Computed values

At the DFT-r2SCAN level, ZrSiCSn (Pmm2, no. 25) shows an E_f of 0.31 eV/atom.

According to PET-MAD-S 1.6 (machine-learned potential), 3R-TaSe2 (remark: doubtful: it includes the strain energy of another functional's geometry) has an E_f of -0.92 eV/atom.

According to DFT-r2SCAN, YLuTaNbO8 (P2) has an E_f of -3.54 eV/atom.

According to DFT-PBEsol, Fe2Co3Au3 (Pmmm, no. 47) (remark: doubtful: it includes the strain energy of another functional's geometry) has an E_f of 0.17 eV/atom.

According to DFT-r2SCAN, Sr2ZrNbO6 (P4/mmm, no. 123) (P4/mmm starting geometry) has an E_f of -3.35 eV/atom.

According to DFT (LDA), LuGa2AlS6 (R3, no. 146) has an E_f of -1.13 eV/atom.

According to DFT-PBE, Cu2ZrP2 (P-3m1) (remark: doubtful: it includes the strain energy of another functional's geometry) has an E_f of -0.68 eV/atom.

At the SevenNet-l3i5 (machine-learned potential) level, Sn2N2S (Immm, no. 71) shows an E_f of 0.12 eV/atom.

According to DFT-r2SCAN, ordered Ca0.5Sr0.5F2 (R-3m, no. 166) (remark: doubtful: it includes the strain energy of another functional's geometry) has an E_f of -4.21 eV/atom.

According to rev-vdW-DF2, InGaPI (P4mm, no. 99) has an E_f of -0.04 eV/atom.

According to DFT-PBE, ordered Zn2Sn0.5Si0.5O4 (I-4, no. 82) (remark: doubtful: it includes the strain energy of another functional's geometry) has an E_f of -1.60 eV/atom.

According to PW91, Pb2TiSnO6 (Pmm2) (remark: doubtful: it includes the strain energy of another functional's geometry) has an E_f of -1.86 eV/atom.